First-principles data

Crystal & Space group & Case & Functional & Result \\
\hline
PtWSe4 & P2/m & - & r2SCAN+rVV10 & density of states within about 0.2 eV of the Fermi level 0.508 states/eV per atom \\
ordered Mg$_{0.5}$Zn$_{0.5}$In$_{2}$O$_{4}$ & F-43m & at p = 6 GPa & HSE06@PBE & computed smallest direct gap 3.202 eV \\
BP & - & sheet & PBEsol & electron affinity 4.29 eV \\
Zn$_{3}$Fe$_{4}$O$_{6}$F$_{6}$ & I-42m & - & PBE+U & volume 14.6 Å³/atom \\
Mg$_{4}$ZnCdO$_{6}$ & Pm & (001)-plane biaxial strain: +1%, cell clamped out of plane & r2SCAN & mean electron mass 0.31 m_e \\
PbHgTe$_{2}$ & R3m & +3.6% (0001) biaxial strain & GLLB-SC & computed smallest direct gap 0.679 eV \\
TiW$_{2}$NbC$_{4}$ & Pmm2 & at p = 10 GPa & SevenNet-l3i5 (machine-learned potential) & volume 10.3 Å³/atom \\
B$_{3}$NPAs & P3m1 & - & PBEsol & density 4.056 g/cm³; mean distance to the nearest neighbour 1.790 Å; lattice constant a 3.090 Å; lattice constant c 7.543 Å; mean distance from the B site to its first shell of neighbours 1.869 Å \\
LaPdRuSn2 & I-4m2 & +1.6% uniaxial strain along [001] & PBE & density of states within about 0.2 eV of the Fermi level 0.673 states/eV per atom; energy relative to the unstrained cell 0.707 meV/atom; uniaxial stress, positive in tension 1.034 GPa \\
Sc$_{2}$In$_{3}$AlN$_{6}$ & Pmm2 & at p = 4 GPa & PBEsol & lattice constant a 3.153 Å; lattice constant b 4.512 Å; lattice constant c 9.493 Å; density 6.706 g/cm³; mean distance to the nearest neighbour 2.186 Å; shortest distance from Sc to its first shell of neighbours 2.142 Å \\
Sc2AlN3 & P-3m1 & - & MACE-MPA-0 (machine-learned potential) & volume 10.5 Å³/atom \\
Nb$_{2}$MoN$_{3}$ & P-6m2 & uniaxially strained by +3% along [1-100] & r2SCAN & computed band gap 0.00 eV \\